First-principles data

At the GGA-PBEsol level, monoclinic Zn4Pd6SnPb (C2/m) shows a ΔEf of -0.4 eV atom⁻¹.
According to LDA, monoclinic InBiS (C2/m) (remark: doubtful: it includes the strain energy of another functional's geometry) has a ΔEf of -0.3 eV atom⁻¹.
At the SevenNet-l3i5 (machine-learned potential) level, rhombohedral Ti3Ag3Pd2 (R-3m) shows a ΔEf of -0.1 eV atom⁻¹.
At the LDA level, monoclinic CdSbI (P2_1/m) (remark: doubtful: it includes the strain energy of another functional's geometry) shows a ΔEf of -0.4 eV atom⁻¹.
At the OFR2 level, monoclinic Sn3Sb2Se3Te3 (C2/m) (remark: doubtful: it includes the strain energy of another functional's geometry) shows a ΔEf of -0.2 eV atom⁻¹.
According to HSE06, InSbSe2 (C2/m) (remark: doubtful: it includes the strain energy of another functional's geometry) has a ΔEf of -0.4 eV atom⁻¹.
At the HSE06 level, trigonal CaPdPO6 (P312) shows a ΔEf of -1.5 eV atom⁻¹.
According to MS1, orthorhombic C7H9N (Fdd2) (remark: doubtful: it includes the strain energy of another functional's geometry) has a ΔEf of -0.1 eV atom⁻¹.
At the GGA-PBEsol level, orthorhombic BaGa2Te4 (Cccm) shows a ΔEf of -0.8 eV atom⁻¹.
According to GGA-PBEsol, monoclinic MgBi2O4 (C2/m) has a ΔEf of -1.5 eV atom⁻¹.
According to AM05, monoclinic Mg2ScMoO6 (C2/m) (remark: doubtful: it includes the strain energy of another functional's geometry) has a ΔEf of -2.6 eV atom⁻¹.
At the GGA-PBEsol level, θ-TaN (P-6m2) shows a ΔEf of -1.4 eV atom⁻¹. In the lab, TaN (phase not stated) shows a formation enthalpy of -251 kJ/mol (single crystal, 298 K).
At the rev-vdW-DF2 level, monoclinic GeSbSe (C2/m) shows a ΔEf of -0.1 eV atom⁻¹.
At the GGA-PBEsol level, Ga2BiSbO8 (Immm) shows a ΔEf of -1.5 eV atom⁻¹.
According to GGA-PBEsol, tetragonal FrRb2SbTe4 (I-42m) has a ΔEf of -0.6 eV atom⁻¹.
At the PET-OMat-S (machine-learned potential) level, VGa12 (Im-3) shows a ΔEf of 0.0 eV atom⁻¹.
According to SG4, WIn8 (I4/mmm) has a ΔEf of 0.3 eV atom⁻¹.
At the r²SCAN level, Sr2MgAsPO8 (R3m) shows a ΔEf of -2.6 eV atom⁻¹.
At the GGA-PBEsol level, orthorhombic La3RuGa (Fmmm) shows a ΔEf of -0.4 eV atom⁻¹.
At the HSE06 level, trigonal AlB2N2P (P3m1) (remark: doubtful: it includes the strain energy of another functional's geometry) shows a ΔEf of -0.7 eV atom⁻¹.
At the MS0 level, trigonal NbMoAlC (P-3m1) shows a ΔEf of -0.3 eV atom⁻¹.
At the RPA@r²SCAN level, tetragonal SrZrN2 (I-42d) shows a ΔEf of -1.3 eV atom⁻¹.
At the GAM level, monoclinic Ta3Cu2Al4 (C2/m) (remark: doubtful: it includes the strain energy of another functional's geometry) shows a ΔEf of -0.1 eV atom⁻¹.
According to SevenNet-l3i5+D3(BJ) (machine-learned potential), tetragonal MgAg2F12 (P-4m2) (remark: doubtful: it relaxed to a cell whose proportions differ from the given one's by over 8%) has a ΔEf of -1.1 eV atom⁻¹.